We ran r²SCAN on the P–C complex (P_In–C_P) in zinc blende InP (No. 216) (charge state +1, C_3v symmetry) (remark: further local modes may be missing) and found that its defect bond length d_C-P from a single-k-point calculation in the 64-site supercell is 1.790 Å and its total spin magnetic moment is 0 μ_B.